Computed values

MoRh2Pt (space group Cmmm) was studied in HSE, where its volume per atom equals 14.2 Å³/atom.

YMn2Al2C (space group P4/mmm) was studied in GGA-PBEsol, where its volume per atom equals 13.8 Å³/atom.

Sn2GeSi (space group C2) was studied in GFN1-xTB (tight binding), where its volume per atom equals 27.5 Å³/atom.

ZrInAl2 (space group P4/mmm) was studied in PET-OMAD-S (machine-learned potential), where its volume per atom equals 18.4 Å³/atom.